First-principles data

Within r²SCAN, vanadium on the Zr site (site 3 of 3) in Zr3TaWC5 [R3m] (1 in 12) is found to have an electronic DOS in a window of about ±0.4 eV centered on the Fermi energy of 0.227 states/eV per atom. Within GGA-PBEsol, a neutral N vacancy in LaPdGaN [P4/nmm] (32-atom cell) is found to have an electronic DOS in a window of about ±0.4 eV centered on the Fermi energy of 0.396 states/eV per atom. Si5C [P2/m] was studied in GFN1-xTB (tight binding), where its electronic DOS in a window of about ±0.4 eV centered on the Fermi energy equals 0.143 states/eV per atom. Within LDA, a neutral vacancy on the Ni sublattice (VNi) in Ni2ZnAl2 [P-3m1] (30-atom cell) is found to have an electronic DOS in a window of about ±0.4 eV centered on the Fermi energy of 0.420 states/eV per atom.